Simulation summary

Compound  Symmetry  Case  Method  Result
monoclinic SnGe$_{4}$Si  Cm, monoclinic  -  DFT-LDA  calculated largest energy gap near the Fermi level 0.227 eV; calculated E$_{LUMO}$ − E$_{HOMO}$ 0.227 eV
tetragonal HfTa$_{5}$C$_{6}$  P4/mmm, tetragonal  neutral $\mathrm{V_{Ta}}$ defect (site 1 of 3), supercell size: 48 atoms  r2SCAN+SOC  density of states within about 0.4 eV of the Fermi energy 0.266 states/eV per atom
InBi2Te4  R-3m  sheet, 1 layer  HISS  E$_{vac}$ − E$_{F}$ 4.9 eV
monoclinic In$_{2}$Ga$_{5}$Sb$_{7}$  Cm, monoclinic  $\mathrm{Te_{Sb}}$ defect (site 1 of 7), 7.14% Te-doped  GGA-PBEsol  calculated E$_{LUMO}$ − E$_{HOMO}$ 0.000 eV
cubic Y$_{3}$AlC  Pm$\bar{3}$m, cubic  $\mathrm{Ga_{Al}}$ defect, 1 of 8 replaced  r²SCAN  unit-cell parameter a 4.884 Å; average distance from the impurity site to the 12 nearest atoms 3.444 Å; atomic volume change ΔΩ/Ω$_{0}$ -0.240 %
Sr3In2P4  Pnnm  (001) surface, 4.3 Å film  HSE  surface formation energy 0.7 J/m2
monoclinic SnSi$_{6}$  C2/m, monoclinic  -  BEEF-vdW  calculated largest energy gap near the Fermi level 0.296 eV; calculated E$_{LUMO}$ − E$_{HOMO}$ 0.296 eV
monoclinic Sr$_{5}$AgO$_{6}$  C2/m, monoclinic  (010) surface plane, d$_{slab}$ = 10.5 Å  r²SCAN  E$_{vac}$ − E$_{F}$ 2.5 eV
orthorhombic Sc$_{2}$ZrCoCu$_{2}$Al$_{3}$  Amm2, orthorhombic  (010) surface plane, d$_{slab}$ = 22.6 Å  DFT-LDA  E$_{vac}$ − E$_{F}$ 3.5 eV
Pd2BiTe3  P-3m1  As substituting for Bi, 1 in 6  HSE  density of states within about 0.4 eV of the Fermi energy 0.368 states/eV per atom
orthorhombic Ir$_{2}$Rh  Immm, orthorhombic  (001) surface plane, d$_{slab}$ = 8.1 Å  DFT-LDA  E$_{vac}$ − E$_{F}$ 4.8 eV
tetragonal MgWPd$_{6}$  P4/mmm, tetragonal  neutral $\mathrm{Mg_{W}}$ defect, supercell size: 32 atoms  HSE  density of states within about 0.4 eV of the Fermi energy 0.316 states/eV per atom